Relaxed structures from a DFT study of these cases:
- a 2-atom Mn cluster on bare Si(100), with buckled dimers (p(2×2))
- a single Mn adatom on bare Si(100), with buckled dimers (p(2×2))
- a 3-atom Mn cluster on bare Si(100), with buckled dimers (p(2×2))
- a 4-atom Mn cluster on bare Si(100), with buckled dimers (p(2×2))
- a 5-atom Mn cluster on bare Si(100), with buckled dimers (p(2×2))
- a 6-atom Mn cluster on bare Si(100), with buckled dimers (p(2×2))

They can include metastable forms and reference structures, such as a clean host or a free molecule. Learned potentials proposed many of the starting structures, and made any amorphous part.

A slab (H16Mn5Si56, net moment 7 μB), relaxed in r2SCAN+rVV10 with the first 32 atoms held:
77
Lattice="10.8715 0 0 0 10.8715 0 0 0 27.7" pbc="T T F"
H 0.814 0.798 2.007
H 6.227 0.815 2
H 1.92 1.904 2.007
H 7.338 1.927 2
H 3.515 3.532 2.007
H 8.969 3.509 2
H 4.622 4.638 2.007
H 10.08 4.621 2
H 6.25 6.233 2.007
H 0.791 6.251 2
H 7.356 7.34 2.007
H 1.903 7.362 2
H 3.533 8.945 2
H 8.951 8.968 2.007
H 4.644 10.056 2
H 10.057 10.074 2.007
Si 0 0 2.928
Si 5.436 0 2.928
Si 2.718 2.718 2.928
Si 8.154 2.718 2.928
Si 0 5.436 2.928
Si 5.436 5.436 2.928
Si 2.718 8.154 2.928
Si 8.154 8.154 2.928
Si 4.077 1.359 4.287
Si 9.513 1.359 4.287
Si 1.359 4.077 4.287
Si 6.795 4.077 4.287
Si 4.077 6.795 4.287
Si 9.513 6.795 4.287
Si 1.359 9.513 4.287
Si 6.795 9.513 4.287
Si 8.144 0.004 5.634
Si 5.418 2.732 5.646
Si 10.869 2.73 5.644
Si 8.168 5.42 5.637
Si 0.046 8.107 5.646
Si 5.42 8.174 5.639
Si 2.733 10.861 5.641
Si 2.686 5.463 5.658
Si 6.798 6.8 6.927
Si 9.53 9.488 6.898
Si 1.375 1.362 6.951
Si 6.768 1.36 7.011
Si 4.042 4.095 6.975
Si 9.556 4.112 7.047
Si 1.367 6.781 7.132
Si 4.042 9.483 7.06
Si 8.226 8.102 8.22
Si 0.038 10.807 8.215
Si 2.702 2.725 8.325
Si 5.396 5.493 8.258
Si 8.155 2.737 8.361
Si 5.404 10.863 8.419
Si 10.861 5.423 8.545
Si 2.723 8.171 8.531
Si 9.619 1.268 9.62
Si 6.907 9.393 9.634
Si 6.765 4.217 9.657
Si 4.015 1.433 9.824
Si 1.327 3.924 9.844
Si 4.2 6.807 9.817
Si 9.479 6.902 9.788
Si 1.245 9.547 9.78
Mn 6.913 1.234 10.113
Si 2.107 0.551 10.922
Si 3.194 4.954 10.868
Si 8.888 10.166 10.93
Si 4.95 3.345 11.021
Si 7.695 5.982 11.055
Si 5.987 7.729 11.107
Si 0.313 2.198 11.188
Si 10.543 8.485 11.198
Mn 8.799 1.535 12.052
Mn 7.371 3.831 12.216
Mn 6.732 9.909 12.165
Mn 5.897 1.579 12.459

A slab (H16Mn5Si56, net moment 5 μB), relaxed in PBEsol with the first 32 atoms held:
77
Lattice="10.8715 0 0 0 10.8715 0 0 0 27.7" pbc="T T F"
H 0.814 0.798 2.007
H 6.227 0.815 2
H 1.92 1.904 2.007
H 7.338 1.927 2
H 3.515 3.532 2.007
H 8.969 3.509 2
H 4.622 4.638 2.007
H 10.08 4.621 2
H 6.25 6.233 2.007
H 0.791 6.251 2
H 7.356 7.34 2.007
H 1.903 7.362 2
H 3.533 8.945 2
H 8.951 8.968 2.007
H 4.644 10.056 2
H 10.057 10.074 2.007
Si 0 0 2.928
Si 5.436 0 2.928
Si 2.718 2.718 2.928
Si 8.154 2.718 2.928
Si 0 5.436 2.928
Si 5.436 5.436 2.928
Si 2.718 8.154 2.928
Si 8.154 8.154 2.928
Si 4.077 1.359 4.287
Si 9.513 1.359 4.287
Si 1.359 4.077 4.287
Si 6.795 4.077 4.287
Si 4.077 6.795 4.287
Si 9.513 6.795 4.287
Si 1.359 9.513 4.287
Si 6.795 9.513 4.287
Si 2.731 0.014 5.625
Si 8.126 0.019 5.65
Si 5.46 2.686 5.65
Si 2.694 5.429 5.631
Si 10.87 8.124 5.63
Si 5.444 8.172 5.624
Si 10.836 2.767 5.655
Si 8.198 5.406 5.655
Si 1.367 1.399 6.915
Si 4.057 4.049 6.925
Si 6.83 6.808 6.914
Si 9.49 9.488 6.924
Si 1.284 6.715 7.027
Si 4.12 9.561 6.997
Si 6.822 1.383 7.106
Si 9.515 4.084 7.152
Si 10.856 0.023 8.157
Si 5.46 5.42 8.158
Si 2.707 8.142 8.205
Si 2.707 2.718 8.308
Si 8.154 8.143 8.308
Si 5.446 0.009 8.498
Si 8.159 2.724 8.566
Si 10.87 5.435 8.607
Si 4.091 6.732 9.502
Si 1.296 9.525 9.503
Si 9.624 1.212 9.721
Si 6.65 4.191 9.722
Si 4 1.423 9.781
Si 6.857 9.434 9.782
Si 1.477 3.993 9.864
Si 9.428 6.914 9.863
Mn 3.807 9.242 10.352
Si 2.194 0.419 10.977
Si 3.279 5.021 11.03
Si 5.855 7.627 10.979
Si 10.457 8.715 11.031
Si 0.497 2.193 11.059
Si 4.978 3.142 11.105
Si 7.635 5.93 11.066
Si 8.575 10.414 11.106
Mn 3.772 7.187 11.899
Mn 1.748 9.209 11.9
Mn 10.64 0.153 12.038
Mn 5.589 5.203 12.04

A slab (H16Mn5Si56, net moment 5 μB), relaxed in rev-vdW-DF2 with the first 32 atoms held:
77
Lattice="10.8715 0 0 0 10.8715 0 0 0 27.7" pbc="T T F"
H 0.814 0.798 2.007
H 6.227 0.815 2
H 1.92 1.904 2.007
H 7.338 1.927 2
H 3.515 3.532 2.007
H 8.969 3.509 2
H 4.622 4.638 2.007
H 10.08 4.621 2
H 6.25 6.233 2.007
H 0.791 6.251 2
H 7.356 7.34 2.007
H 1.903 7.362 2
H 3.533 8.945 2
H 8.951 8.968 2.007
H 4.644 10.056 2
H 10.057 10.074 2.007
Si 0 0 2.928
Si 5.436 0 2.928
Si 2.718 2.718 2.928
Si 8.154 2.718 2.928
Si 0 5.436 2.928
Si 5.436 5.436 2.928
Si 2.718 8.154 2.928
Si 8.154 8.154 2.928
Si 4.077 1.359 4.287
Si 9.513 1.359 4.287
Si 1.359 4.077 4.287
Si 6.795 4.077 4.287
Si 4.077 6.795 4.287
Si 9.513 6.795 4.287
Si 1.359 9.513 4.287
Si 6.795 9.513 4.287
Si 2.73 0.012 5.64
Si 2.695 5.43 5.647
Si -0.001 8.126 5.646
Si 5.443 8.171 5.639
Si 8.128 0.016 5.661
Si 5.457 2.687 5.661
Si 10.842 2.763 5.667
Si 8.194 5.411 5.667
Si 1.365 1.393 6.946
Si 6.824 6.804 6.945
Si 4.062 4.054 6.953
Si 4.11 9.55 7.025
Si 9.494 9.494 6.953
Si 6.815 1.376 7.12
Si 1.295 6.727 7.058
Si 9.521 4.089 7.163
Si 10.853 0.026 8.211
Si 5.462 5.417 8.211
Si 2.707 2.721 8.338
Si 2.708 8.144 8.278
Si 8.156 8.143 8.338
Si 5.439 0.002 8.527
Si 8.159 2.723 8.568
Si 0.003 5.439 8.635
Si 4.091 6.716 9.58
Si 1.28 9.526 9.58
Si 9.607 1.232 9.762
Si 3.999 1.426 9.824
Si 6.668 4.172 9.762
Si 6.861 9.433 9.825
Si 1.478 3.994 9.908
Si 9.431 6.915 9.908
Mn 3.786 9.223 10.529
Si 2.166 0.445 11.038
Si 5.879 7.601 11.041
Si 0.44 2.236 11.147
Si 3.293 5.002 11.108
Si 7.674 5.875 11.147
Si 10.438 8.729 11.11
Si 5.034 3.097 11.181
Si 8.531 10.47 11.18
Mn 3.808 7.151 12.078
Mn 1.713 9.245 12.079
Mn 10.571 0.215 12.232
Mn 5.65 5.135 12.232

A slab (H16Mn5Si56, net moment 5 μB), relaxed in PBEsol with the first 32 atoms held:
77
Lattice="10.8715 0 0 0 10.8715 0 0 0 27.7" pbc="T T F"
H 0.814 0.798 2.007
H 6.227 0.815 2
H 1.92 1.904 2.007
H 7.338 1.927 2
H 3.515 3.532 2.007
H 8.969 3.509 2
H 4.622 4.638 2.007
H 10.08 4.621 2
H 6.25 6.233 2.007
H 0.791 6.251 2
H 7.356 7.34 2.007
H 1.903 7.362 2
H 3.533 8.945 2
H 8.951 8.968 2.007
H 4.644 10.056 2
H 10.057 10.074 2.007
Si 0 0 2.928
Si 5.436 0 2.928
Si 2.718 2.718 2.928
Si 8.154 2.718 2.928
Si 0 5.436 2.928
Si 5.436 5.436 2.928
Si 2.718 8.154 2.928
Si 8.154 8.154 2.928
Si 4.077 1.359 4.287
Si 9.513 1.359 4.287
Si 1.359 4.077 4.287
Si 6.795 4.077 4.287
Si 4.077 6.795 4.287
Si 9.513 6.795 4.287
Si 1.359 9.513 4.287
Si 6.795 9.513 4.287
Si 8.141 0.007 5.608
Si 0.007 2.722 5.642
Si 8.173 5.402 5.625
Si 0.059 8.097 5.635
Si 5.41 8.189 5.64
Si 2.751 10.861 5.64
Si 5.409 2.738 5.667
Si 2.677 5.46 5.665
Si 1.408 1.377 6.948
Si 6.77 6.77 6.885
Si 9.526 9.484 6.854
Si 6.774 1.346 6.993
Si 4.021 4.094 7.003
Si 9.557 4.094 7.035
Si 1.363 6.79 7.147
Si 4.075 9.532 7.083
Si 8.239 8.046 8.13
Si 0.048 10.811 8.154
Si 8.074 2.829 8.34
Si 5.308 5.567 8.273
Si 2.683 2.743 8.4
Si 5.343 0.076 8.508
Si 10.801 5.46 8.535
Si 2.699 8.229 8.521
Mn 7.539 0.661 9.232
Si 9.725 1.404 9.485
Si 6.85 9.261 9.503
Si 6.682 4.247 9.579
Si 1.215 3.951 9.849
Si 9.382 6.897 9.805
Si 4.229 6.985 9.848
Si 1.141 9.515 9.787
Si 4.01 1.459 9.945
Mn 6.375 1.829 10.366
Si 3.266 4.934 10.394
Si 1.879 0.698 10.638
Si 8.82 10.167 10.92
Si 7.583 5.997 11.106
Si 4.91 3.45 11.153
Si 5.998 7.913 11.249
Si 10.446 8.473 11.249
Si 0.153 2.253 11.251
Mn 8.484 1.556 11.6
Mn 6.536 10.503 11.581
Mn 7.279 3.707 11.862

A slab (H16Mn5Si56, net moment 5 μB), relaxed in rev-vdW-DF2 with the first 32 atoms held:
77
Lattice="10.8715 0 0 0 10.8715 0 0 0 27.7" pbc="T T F"
H 0.814 0.798 2.007
H 6.227 0.815 2
H 1.92 1.904 2.007
H 7.338 1.927 2
H 3.515 3.532 2.007
H 8.969 3.509 2
H 4.622 4.638 2.007
H 10.08 4.621 2
H 6.25 6.233 2.007
H 0.791 6.251 2
H 7.356 7.34 2.007
H 1.903 7.362 2
H 3.533 8.945 2
H 8.951 8.968 2.007
H 4.644 10.056 2
H 10.057 10.074 2.007
Si 0 0 2.928
Si 5.436 0 2.928
Si 2.718 2.718 2.928
Si 8.154 2.718 2.928
Si 0 5.436 2.928
Si 5.436 5.436 2.928
Si 2.718 8.154 2.928
Si 8.154 8.154 2.928
Si 4.077 1.359 4.287
Si 9.513 1.359 4.287
Si 1.359 4.077 4.287
Si 6.795 4.077 4.287
Si 4.077 6.795 4.287
Si 9.513 6.795 4.287
Si 1.359 9.513 4.287
Si 6.795 9.513 4.287
Si 8.147 -0.001 5.641
Si 5.406 2.743 5.647
Si 8.169 5.422 5.646
Si 0.011 2.722 5.661
Si 2.683 5.46 5.674
Si 0.051 8.105 5.652
Si 5.421 8.173 5.651
Si 2.727 10.864 5.655
Si 6.79 6.792 6.949
Si 9.537 9.482 6.916
Si 1.398 1.372 7.002
Si 6.757 1.362 6.994
Si 4.039 4.092 7.005
Si 9.58 4.128 7.057
Si 4.025 9.473 7.075
Si 1.362 6.786 7.157
Si 8.22 8.104 8.242
Si 8.129 2.765 8.319
Si 5.373 5.509 8.295
Si 0.032 10.815 8.254
Si 5.366 0.025 8.412
Si 2.709 2.742 8.411
Si 10.869 5.428 8.592
Si 2.736 8.149 8.578
Si 9.587 1.308 9.611
Si 6.898 9.438 9.617
Si 6.736 4.188 9.66
Si 9.444 6.889 9.84
Si 1.23 9.514 9.835
Mn 6.992 1.196 9.936
Si 4.087 1.462 9.932
Si 1.42 4.032 9.926
Si 4.152 6.74 9.901
Si 2.01 0.652 10.77
Si 8.861 10.215 11.033
Si 4.851 3.5 11.122
Si 7.651 5.962 11.109
Si 5.952 7.782 11.147
Si 0.269 2.299 11.2
Si 3.07 5.12 11.321
Si 10.504 8.48 11.279
Mn 8.754 1.647 11.863
Mn 5.937 1.542 12.042
Mn 6.691 10.013 12
Mn 7.298 3.718 12.051

A slab (H16Mn6Si56, net moment 12 μB), relaxed in r2SCAN+rVV10 with the first 32 atoms held:
78
Lattice="10.8715 0 0 0 10.8715 0 0 0 27.7" pbc="T T F"
H 0.814 0.798 2.007
H 6.227 0.815 2
H 1.92 1.904 2.007
H 7.338 1.927 2
H 3.515 3.532 2.007
H 8.969 3.509 2
H 4.622 4.638 2.007
H 10.08 4.621 2
H 6.25 6.233 2.007
H 0.791 6.251 2
H 7.356 7.34 2.007
H 1.903 7.362 2
H 3.533 8.945 2
H 8.951 8.968 2.007
H 4.644 10.056 2
H 10.057 10.074 2.007
Si 0 0 2.928
Si 5.436 0 2.928
Si 2.718 2.718 2.928
Si 8.154 2.718 2.928
Si 0 5.436 2.928
Si 5.436 5.436 2.928
Si 2.718 8.154 2.928
Si 8.154 8.154 2.928
Si 4.077 1.359 4.287
Si 9.513 1.359 4.287
Si 1.359 4.077 4.287
Si 6.795 4.077 4.287
Si 4.077 6.795 4.287
Si 9.513 6.795 4.287
Si 1.359 9.513 4.287
Si 6.795 9.513 4.287
Si 10.853 2.71 5.633
Si 2.731 5.45 5.633
Si 8.142 5.422 5.633
Si 0.019 8.162 5.633
Si 8.136 0.03 5.665
Si 5.47 2.696 5.664
Si 5.402 8.176 5.664
Si 2.736 10.842 5.664
Si 1.346 1.341 6.948
Si 4.099 4.086 6.948
Si 6.773 6.786 6.948
Si 9.526 9.531 6.948
Si 9.462 4.03 7.005
Si 1.41 6.842 7.005
Si 6.781 1.342 7.126
Si 4.09 9.53 7.126
Si 2.736 2.7 8.215
Si 0 5.436 8.247
Si 8.136 8.172 8.214
Si 0 0 8.328
Si 5.436 5.436 8.328
Si 8.158 2.722 8.543
Si 2.714 8.149 8.544
Si 5.435 0 8.567
Si 1.386 4.05 9.568
Si 9.485 6.822 9.567
Si 3.967 1.468 9.748
Si 6.904 9.404 9.746
Si 9.607 1.285 9.852
Si 6.72 4.17 9.852
Si 4.151 6.7 9.853
Si 1.265 9.588 9.853
Mn 9.545 4.108 10.703
Mn 1.323 6.759 10.693
Si 2.274 0.455 11.13
Si 0.582 2.28 11.065
Si 4.981 3.162 11.129
Si 3.155 4.854 11.065
Si 7.717 6.018 11.063
Si 5.891 7.71 11.128
Si 10.289 8.591 11.063
Si 8.597 10.418 11.128
Mn 0.975 4.461 12.072
Mn 9.898 6.409 12.072
Mn 3.002 2.435 12.42
Mn 7.87 8.439 12.42

A slab (H16Mn6Si56), relaxed in r2SCAN+rVV10 with the first 32 atoms held:
78
Lattice="10.8715 0 0 0 10.8715 0 0 0 27.7" pbc="T T F"
H 0.814 0.798 2.007
H 6.227 0.815 2
H 1.92 1.904 2.007
H 7.338 1.927 2
H 3.515 3.532 2.007
H 8.969 3.509 2
H 4.622 4.638 2.007
H 10.08 4.621 2
H 6.25 6.233 2.007
H 0.791 6.251 2
H 7.356 7.34 2.007
H 1.903 7.362 2
H 3.533 8.945 2
H 8.951 8.968 2.007
H 4.644 10.056 2
H 10.057 10.074 2.007
Si 0 0 2.928
Si 5.436 0 2.928
Si 2.718 2.718 2.928
Si 8.154 2.718 2.928
Si 0 5.436 2.928
Si 5.436 5.436 2.928
Si 2.718 8.154 2.928
Si 8.154 8.154 2.928
Si 4.077 1.359 4.287
Si 9.513 1.359 4.287
Si 1.359 4.077 4.287
Si 6.795 4.077 4.287
Si 4.077 6.795 4.287
Si 9.513 6.795 4.287
Si 1.359 9.513 4.287
Si 6.795 9.513 4.287
Si 8.136 0.017 5.646
Si 0.018 2.701 5.649
Si 5.438 2.701 5.645
Si 2.701 5.446 5.634
Si 8.165 5.431 5.634
Si 0.013 8.135 5.634
Si 5.399 8.203 5.653
Si 2.754 10.849 5.669
Si 4.051 4.064 6.938
Si 6.785 6.817 6.905
Si 9.499 9.493 6.928
Si 1.394 1.347 6.984
Si 9.528 4.064 7.008
Si 1.389 6.822 7.039
Si 6.744 1.324 7.062
Si 4.093 9.543 7.141
Si 5.385 5.493 8.186
Si 0.029 10.806 8.245
Si 2.73 2.721 8.341
Si 8.085 8.196 8.253
Si 8.152 2.685 8.377
Si 0.034 5.423 8.392
Si 2.727 8.132 8.492
Si 5.468 0.028 8.597
Si 6.648 4.196 9.638
Si 9.414 6.865 9.63
Si 9.535 1.18 9.667
Si 4.166 6.735 9.736
Si 1.418 4.04 9.819
Si 6.852 9.393 9.848
Si 1.265 9.495 9.764
Si 4.104 1.546 9.876
Mn 9.254 4.214 10.055
Si 2.231 0.48 10.858
Si 0.487 2.101 10.999
Si 7.38 6.162 10.978
Si 3.193 5.053 11.118
Si 10.434 8.472 11.108
Si 8.677 10.279 11.135
Si 5.047 3.328 11.235
Si 5.687 7.814 11.207
Mn 9.531 6.21 12.029
Mn 7.446 3.884 12.105
Mn 1.29 6.44 12.074
Mn 9.025 1.637 12.183
Mn 10.518 3.917 12.475

A slab (H16Mn6Si56), relaxed in r2SCAN+rVV10 with the first 32 atoms held:
78
Lattice="10.8715 0 0 0 10.8715 0 0 0 27.7" pbc="T T F"
H 0.814 0.798 2.007
H 6.227 0.815 2
H 1.92 1.904 2.007
H 7.338 1.927 2
H 3.515 3.532 2.007
H 8.969 3.509 2
H 4.622 4.638 2.007
H 10.08 4.621 2
H 6.25 6.233 2.007
H 0.791 6.251 2
H 7.356 7.34 2.007
H 1.903 7.362 2
H 3.533 8.945 2
H 8.951 8.968 2.007
H 4.644 10.056 2
H 10.057 10.074 2.007
Si 0 0 2.928
Si 5.436 0 2.928
Si 2.718 2.718 2.928
Si 8.154 2.718 2.928
Si 0 5.436 2.928
Si 5.436 5.436 2.928
Si 2.718 8.154 2.928
Si 8.154 8.154 2.928
Si 4.077 1.359 4.287
Si 9.513 1.359 4.287
Si 1.359 4.077 4.287
Si 6.795 4.077 4.287
Si 4.077 6.795 4.287
Si 9.513 6.795 4.287
Si 1.359 9.513 4.287
Si 6.795 9.513 4.287
Si 10.853 2.709 5.633
Si 2.733 5.449 5.631
Si 8.139 5.423 5.631
Si 0.019 8.163 5.633
Si 8.136 0.03 5.658
Si 5.469 2.697 5.652
Si 5.403 8.175 5.652
Si 2.736 10.842 5.658
Si 1.343 1.335 6.944
Si 4.106 4.088 6.938
Si 6.766 6.784 6.939
Si 9.528 9.537 6.944
Si 9.453 4.025 7.007
Si 1.419 6.847 7.007
Si 6.773 1.341 7.111
Si 4.099 9.531 7.111
Si 2.742 2.698 8.192
Si 0 5.436 8.228
Si 8.131 8.174 8.192
Si 0 0 8.328
Si 5.436 5.436 8.32
Si 8.138 2.705 8.535
Si 2.735 8.167 8.535
Si 5.436 0 8.552
Si 1.413 4.05 9.551
Si 9.459 6.822 9.551
Si 3.951 1.463 9.741
Si 6.921 9.409 9.741
Si 9.604 1.29 9.847
Si 1.268 9.582 9.847
Si 6.7 4.158 9.852
Si 4.172 6.714 9.852
Mn 9.626 4.09 10.487
Mn 1.247 6.782 10.487
Si 2.267 0.449 11.139
Si 0.583 2.328 11.075
Si 4.961 3.149 11.126
Si 3.15 4.88 11.058
Si 7.722 5.992 11.058
Si 5.911 7.723 11.126
Si 10.29 8.543 11.075
Si 8.606 10.423 11.139
Mn 0.95 4.535 12.056
Mn 9.922 6.336 12.056
Mn 2.895 2.517 12.337
Mn 7.978 8.354 12.337

A slab (H16Mn6Si56, net moment 10 μB), relaxed in r2SCAN+rVV10 with the first 32 atoms held:
78
Lattice="10.8715 0 0 0 10.8715 0 0 0 27.7" pbc="T T F"
H 0.814 0.798 2.007
H 6.227 0.815 2
H 1.92 1.904 2.007
H 7.338 1.927 2
H 3.515 3.532 2.007
H 8.969 3.509 2
H 4.622 4.638 2.007
H 10.08 4.621 2
H 6.25 6.233 2.007
H 0.791 6.251 2
H 7.356 7.34 2.007
H 1.903 7.362 2
H 3.533 8.945 2
H 8.951 8.968 2.007
H 4.644 10.056 2
H 10.057 10.074 2.007
Si 0 0 2.928
Si 5.436 0 2.928
Si 2.718 2.718 2.928
Si 8.154 2.718 2.928
Si 0 5.436 2.928
Si 5.436 5.436 2.928
Si 2.718 8.154 2.928
Si 8.154 8.154 2.928
Si 4.077 1.359 4.287
Si 9.513 1.359 4.287
Si 1.359 4.077 4.287
Si 6.795 4.077 4.287
Si 4.077 6.795 4.287
Si 9.513 6.795 4.287
Si 1.359 9.513 4.287
Si 6.795 9.513 4.287
Si 8.136 0.021 5.644
Si 0.02 2.696 5.649
Si 5.442 2.703 5.64
Si 2.7 5.449 5.635
Si 8.164 5.43 5.638
Si 0.009 8.139 5.63
Si 5.398 8.201 5.65
Si 2.755 10.844 5.66
Si 4.058 4.069 6.934
Si 6.784 6.821 6.91
Si 9.502 9.5 6.927
Si 1.398 1.334 6.982
Si 9.529 4.059 7.011
Si 1.382 6.83 7.038
Si 6.75 1.336 7.063
Si 4.091 9.542 7.136
Si 5.383 5.499 8.196
Si 8.083 8.208 8.245
Si 2.743 2.711 8.317
Si 0.038 10.794 8.256
Si 8.156 2.685 8.399
Si 0.031 5.431 8.385
Si 2.718 8.139 8.491
Si 5.463 0.033 8.58
Si 9.4 6.892 9.646
Si 9.542 1.166 9.67
Si 6.643 4.198 9.653
Si 4.149 6.739 9.736
Si 1.431 4.026 9.778
Si 6.849 9.411 9.833
Si 1.266 9.493 9.797
Si 4.107 1.548 9.871
Mn 9.25 4.311 10.054
Si 2.224 0.505 10.86
Si 0.478 2.126 10.985
Si 7.338 6.21 10.972
Si 3.214 5 11.087
Si 10.396 8.486 11.113
Si 8.653 10.303 11.143
Si 5.662 7.85 11.178
Si 5.077 3.301 11.251
Mn 1.285 6.322 11.927
Mn 7.514 3.955 12.109
Mn 9.444 6.298 12.108
Mn 9.034 1.671 12.204
Mn 10.541 4.003 12.398

A slab (H16Mn6Si56, net moment 6 μB), relaxed in PBEsol with the first 32 atoms held:
78
Lattice="10.8715 0 0 0 10.8715 0 0 0 27.7" pbc="T T F"
H 0.814 0.798 2.007
H 6.227 0.815 2
H 1.92 1.904 2.007
H 7.338 1.927 2
H 3.515 3.532 2.007
H 8.969 3.509 2
H 4.622 4.638 2.007
H 10.08 4.621 2
H 6.25 6.233 2.007
H 0.791 6.251 2
H 7.356 7.34 2.007
H 1.903 7.362 2
H 3.533 8.945 2
H 8.951 8.968 2.007
H 4.644 10.056 2
H 10.057 10.074 2.007
Si 0 0 2.928
Si 5.436 0 2.928
Si 2.718 2.718 2.928
Si 8.154 2.718 2.928
Si 0 5.436 2.928
Si 5.436 5.436 2.928
Si 2.718 8.154 2.928
Si 8.154 8.154 2.928
Si 4.077 1.359 4.287
Si 9.513 1.359 4.287
Si 1.359 4.077 4.287
Si 6.795 4.077 4.287
Si 4.077 6.795 4.287
Si 9.513 6.795 4.287
Si 1.359 9.513 4.287
Si 6.795 9.513 4.287
Si 10.852 2.701 5.629
Si 8.138 5.415 5.629
Si 2.739 5.451 5.629
Si 0.026 8.165 5.629
Si 8.127 0.044 5.653
Si 5.474 2.696 5.652
Si 5.388 8.186 5.653
Si 2.736 10.838 5.653
Si 1.337 1.322 6.93
Si 4.117 4.095 6.93
Si 6.748 6.775 6.909
Si 9.538 9.556 6.909
Si 9.402 3.961 7.003
Si 1.479 6.901 7.003
Si 6.769 1.344 7.13
Si 4.088 9.542 7.13
Si 0.009 5.427 8.016
Si 8.13 8.179 8.109
Si 2.772 2.664 8.153
Si 5.45 5.433 8.321
Si 0.003 10.858 8.323
Si 5.423 0.013 8.589
Si 8.117 2.672 8.606
Si 2.765 8.19 8.606
Si 1.392 4.048 9.403
Si 9.501 6.807 9.374
Si 6.941 9.37 9.701
Si 3.935 1.5 9.781
Si 9.605 1.252 9.857
Si 6.676 4.144 9.861
Si 4.187 6.703 9.855
Si 1.292 9.631 9.863
Mn 9.736 4.32 9.983
Mn 1.112 6.579 9.982
Si 0.457 2.413 11.008
Si 3.028 4.979 11.007
Si 7.874 5.865 10.983
Si 6.043 7.604 11.046
Si 10.442 8.433 10.985
Si 8.704 10.268 11.051
Si 2.204 0.531 11.167
Si 4.904 3.232 11.165
Mn 10.072 6.236 11.646
Mn 0.805 4.636 11.717
Mn 2.735 2.7 11.974
Mn 8.137 8.171 11.952

A slab (H16Mn6Si56), relaxed in rev-vdW-DF2 with the first 32 atoms held:
78
Lattice="10.8715 0 0 0 10.8715 0 0 0 27.7" pbc="T T F"
H 0.814 0.798 2.007
H 6.227 0.815 2
H 1.92 1.904 2.007
H 7.338 1.927 2
H 3.515 3.532 2.007
H 8.969 3.509 2
H 4.622 4.638 2.007
H 10.08 4.621 2
H 6.25 6.233 2.007
H 0.791 6.251 2
H 7.356 7.34 2.007
H 1.903 7.362 2
H 3.533 8.945 2
H 8.951 8.968 2.007
H 4.644 10.056 2
H 10.057 10.074 2.007
Si 0 0 2.928
Si 5.436 0 2.928
Si 2.718 2.718 2.928
Si 8.154 2.718 2.928
Si 0 5.436 2.928
Si 5.436 5.436 2.928
Si 2.718 8.154 2.928
Si 8.154 8.154 2.928
Si 4.077 1.359 4.287
Si 9.513 1.359 4.287
Si 1.359 4.077 4.287
Si 6.795 4.077 4.287
Si 4.077 6.795 4.287
Si 9.513 6.795 4.287
Si 1.359 9.513 4.287
Si 6.795 9.513 4.287
Si 10.855 2.705 5.641
Si 2.739 5.446 5.639
Si 8.133 5.426 5.639
Si 0.017 8.168 5.641
Si 8.134 0.032 5.67
Si 5.473 2.693 5.664
Si 5.399 8.179 5.664
Si 2.738 10.841 5.67
Si 1.344 1.334 6.963
Si 9.427 4.002 7.013
Si 4.115 4.089 6.957
Si 6.757 6.783 6.957
Si 1.445 6.871 7.013
Si 9.528 9.538 6.963
Si 6.773 1.34 7.143
Si 4.099 9.532 7.143
Si 2.755 2.692 8.214
Si 0 5.436 8.165
Si 8.117 8.18 8.214
Si 0 0 8.354
Si 5.436 5.436 8.358
Si 5.436 0 8.603
Si 8.131 2.699 8.594
Si 2.741 8.174 8.594
Si 1.401 4.056 9.538
Si 9.471 6.816 9.538
Si 3.943 1.476 9.809
Si 6.929 9.396 9.809
Si 9.598 1.27 9.89
Si 6.681 4.15 9.905
Si 4.191 6.722 9.905
Si 1.274 9.602 9.89
Mn 9.696 4.227 10.259
Mn 1.175 6.645 10.259
Si 0.499 2.378 11.107
Si 3.106 4.937 11.108
Si 7.766 5.936 11.108
Si 10.373 8.494 11.107
Si 2.257 0.471 11.239
Si 4.949 3.148 11.239
Si 5.923 7.724 11.238
Si 8.615 10.401 11.239
Mn 0.866 4.61 11.924
Mn 10.006 6.263 11.924
Mn 2.782 2.637 12.251
Mn 8.089 8.236 12.251

A slab (H16Mn6Si56, net moment 7.8 μB), relaxed in PBEsol with the first 32 atoms held:
78
Lattice="10.8715 0 0 0 10.8715 0 0 0 27.7" pbc="T T F"
H 0.814 0.798 2.007
H 6.227 0.815 2
H 1.92 1.904 2.007
H 7.338 1.927 2
H 3.515 3.532 2.007
H 8.969 3.509 2
H 4.622 4.638 2.007
H 10.08 4.621 2
H 6.25 6.233 2.007
H 0.791 6.251 2
H 7.356 7.34 2.007
H 1.903 7.362 2
H 3.533 8.945 2
H 8.951 8.968 2.007
H 4.644 10.056 2
H 10.057 10.074 2.007
Si 0 0 2.928
Si 5.436 0 2.928
Si 2.718 2.718 2.928
Si 8.154 2.718 2.928
Si 0 5.436 2.928
Si 5.436 5.436 2.928
Si 2.718 8.154 2.928
Si 8.154 8.154 2.928
Si 4.077 1.359 4.287
Si 9.513 1.359 4.287
Si 1.359 4.077 4.287
Si 6.795 4.077 4.287
Si 4.077 6.795 4.287
Si 9.513 6.795 4.287
Si 1.359 9.513 4.287
Si 6.795 9.513 4.287
Si 8.12 0.045 5.633
Si 5.435 2.707 5.638
Si 8.167 5.427 5.641
Si 2.688 5.451 5.619
Si 0.01 8.134 5.605
Si 5.388 8.209 5.649
Si 0.022 2.705 5.68
Si 2.766 10.836 5.654
Si 4.02 4.049 6.921
Si 6.772 6.814 6.897
Si 9.489 9.494 6.866
Si 1.402 1.306 6.982
Si 1.365 6.817 7.005
Si 6.745 1.355 7.065
Si 9.508 4.06 7.058
Si 4.088 9.541 7.153
Si 5.336 5.493 8.156
Si 8.082 8.227 8.2
Si 0.09 10.686 8.21
Si 2.785 2.619 8.348
Si 8.199 2.615 8.426
Si 0.159 5.401 8.444
Si 2.715 8.101 8.487
Si 5.498 0.002 8.585
Mn 8.834 4.798 9.39
Si 9.536 1.03 9.546
Si 6.564 4.08 9.523
Si 9.557 7.018 9.542
Si 1.467 3.907 9.782
Si 4.157 6.716 9.761
Si 1.211 9.376 9.826
Si 4.246 1.556 9.926
Si 6.886 9.38 9.86
Si 2.145 0.6 10.404
Mn 1.052 6.13 10.718
Mn 10.11 4.07 10.758
Si 7.377 6.208 10.852
Si 0.379 1.987 11.014
Si 3.217 4.972 11.102
Si 8.66 10.342 11.15
Si 5.697 7.817 11.22
Si 5.173 3.35 11.307
Si 10.316 8.45 11.268
Mn 7.709 3.976 11.666
Mn 8.995 1.858 11.772
Mn 9.521 6.085 11.752
